First-principles data

compound, case, theory, remark, quadrupole coupling C_Q of ⁶⁷Zn [MHz]
low-density amorphous InGaZnO4 (5.53 g/cm³), "Zn atom (bonded to 4 O at 1.94 to 2.09 Å), quenched, defect-free, sample ID 3", HSE06 on r²SCAN geometries, such values missed their lab check; a learned potential made the glass, 21.2